First-principles data

DFT (r2SCAN) predicts that CoZnMg6O8 in P4/mmm, No. 123 has a magnon velocity (minimum) of 0.92 km/s.

DFT (r2SCAN) predicts that CrGdOS2 in C2/m, No. 12 has a magnon velocity (minimum) of 0.41 km/s.

DFT (r2SCAN) predicts that CoScH3 in Cmcm, No. 63 has a magnon velocity (minimum) of 8.7 km/s.

r²SCAN+U gives EuSrCs2Sb2 in P-4m2, No. 115 a magnon velocity (minimum) of 0.22 km/s.

DFT (r2SCAN) gives AlFeCa2O5 in Pnma, No. 62 a magnon velocity (minimum) of 1.7 km/s.

DFT (r2SCAN) predicts that CoSr2O2Br2 in I4/mmm, No. 139 has a magnon velocity (minimum) of 0.31 km/s.

r²SCAN+U predicts that K2CaEuSb2 in P-4m2 has a magnon velocity (minimum) of 0.14 km/s.

DFT (r2SCAN) predicts that BaCu2Ge2O7 in Pnma has a magnon velocity (minimum) of 5.5 km/s.